Computed values

[ωB97M-V/SMD//B3LYP-D4] the fourth transition state in the aqueous cleavage of the Ge-O bond of Ge(OH)2F-OSiH3 (a cluster model of SiGe's oxide) by water, 3 further explicit waters, in pure water, associative path; at this point: Ge-O breaks: Wiberg bond index (WBI) for the Ge-O bond to the departing group = 0.11, intrinsic atomic orbital (IAO) charge on the Ge center = 1.81 e, IAO-derived partial atomic charge on the O being displaced = -0.90 e
[ωB97M-V/SMD//B3LYP-D4] the first transition state in the aqueous cleavage of the Ge-O bond of Ge(OH)3-OGe(OH)3 (a cluster model of GeO2) by H3PO4, 3 further explicit waters, etchant at 1 mol/L, associative path; at this point: Ge-O forms: Wiberg bond index (WBI) for the Ge-O bond to the departing group = 0.72, intrinsic atomic orbital (IAO) charge on the Ge center = 1.76 e, IAO-derived partial atomic charge on the O being displaced = -0.93 e, Wiberg bond index (WBI) for the incipient Ge–O bond = 0.19